{"compound": "gas-phase dissociative electron attachment e⁻ + V(NHMe)4 → V(NHMe)3 + NHMe⁻", "method": "B2GP-PLYP-D3(BJ)//ωB97X-D3(BJ)", "remark": "not checked against measurements", "thermodynamic energy threshold E_thr at 0 K [eV]": 3.07}
{"compound": "bilayer of GaSe-type Ga2SeTe (Te-Ga-Ga-Se from the bottom) on ZrSe2 sliding from AbC AccA to AbC BaaB stacking", "system": "sites lettered from the bottom, anions in capitals, strained to a common lattice", "method": "optB86b-vdW", "remark": "not checked against measurements; rough, as the gap is nearly or fully closed", "change in the potential step ΔV = V(vacuum above) − V(vacuum below) [mV]": -22.1, "magnitude of ΔP_2D/2 on switching (out-of-plane dipole per unit area) [pC/m]": 0.098}
{"compound": "Ir(111)-(2×2) with 0.25 ML of O in fcc sites", "system": "C atom (in C10H10Co2O4; bonded to O and 2 Co, and to Ir of the surface) of reacted dicobalt hexacarbonyl tert-butylacetylene (split into C10H10Co2O4 (on Ir), CO (on Ir and O) and CO2 (with O from the slab, with no bond to the surface)), coverage 0.98 per nm²", "method": "r2SCAN ΔSCF on r2SCAN+rVV10 geometries", "remark": "not checked against measurements; other products may be lower", "core-level C 1s binding-energy shift (relative to C bonded to O and Co in gaseous CCTBA, a mean over 6 such atoms, after adding the adsorbate-free surface's work function) [eV]": -2.11, "initial-state part of the C 1s shift (relative to C bonded to O and Co in gaseous CCTBA, a mean over 6 such atoms, after adding the adsorbate-free surface's work function) [eV]": 0.71, "final-state (screening) part of the C 1s shift (relative to C bonded to O and Co in gaseous CCTBA, a mean over 6 such atoms, after adding the adsorbate-free surface's work function) [eV]": -2.82}
{"compound": "theta-Al2O3", "space_group": "C2/m, no. 12", "system": "Ga–vacancy defect pair (Ga_Al–V_O), in its lowest form at each charge", "method": "HSE06", "remark": "not checked against measurements", "V_rel (q = -2, EF = VBM) [Å³]": 9.7, "trace of the relaxation volume tensor for q = -2, EF at the CBM [Å³]": -4.9, "∂E^f/∂ε_biax, (001) plane, tensile ε > 0, q = -2, EF = VBM [meV/%]": -140, "rate of change of formation energy with axial tensile strain, stress applied along [100] only, charge -2, electron chemical potential at the valence band maximum [meV/%]": -40}
{"compound": "the gas-phase dissociative ionization e⁻ + As(NMe2) → As + NMe2⁺ (rearranged) + 2 e⁻", "method": "ωB97M-V//ωB97X-D3(BJ)", "remark": "not checked against measurements; a ground state's spin is unsure", "thermodynamic energy threshold E_thr at 0 K [eV]": 7.95}
{"compound": "tetragonal SrTiO3", "system": "Ni substitutional on Ti (Ni_Ti), charge -1, spin 1/2, about C1 symmetry, nucleus: O with 1 Ti at 1.84 Å, 1 Ni at 2.05 Å and 4 Sr at 2.66 to 2.76 Å, 2.05 Å from the atom with the most spin, mean of 2 alike", "method": "HSE06", "remark": "some of the distortion may be the host's own", "isotropic hyperfine parameter a for ¹⁷O [MHz]": -64.6, "¹⁷O anisotropic hfi parameter (A∥ − a)/2 [MHz]": -11.5, "e²qQ/h for ¹⁷O [MHz]": -1.52, "EFG asymmetry parameter η": 0.07, "integrated spin magnetization in the atom's Voronoi volume [electrons]": 0.066, "s-orbital spin population in the atom's PAW sphere [electrons]": 0.008}
{"compound": "Mn_5 on hydroxylated m-HfO2(-111) (2.3 terminal and 2.3 bridging OH groups per nm²)", "system": "lowest form found, unreacted with the surface", "method": "rev-vdW-DF2", "remark": "the same calculation in r2SCAN+rVV10 missed its lab check; rests on an intact structure that is metastable against reacting with the surface", "binding energy per atom relative to isolated adatoms (positive = bound) [eV]": 0.97, "cluster binding energy per atom with respect to atoms in vacuum (> 0 if bound) [eV]": 2.05, "dissociation energy into adsorbed 3-atom and 2-atom clusters [eV]": 1.76}
{"compound": "the reactant complex of the gas-phase protolysis AlH(CH3)F + HF → AlHF2 + CH4", "system": "singlet", "method": "ωB97M-V//ωB97X-D3(BJ)", "remark": "not checked against measurements", "298 K enthalpy referenced to the isolated reactants [kJ/mol]": -48.9}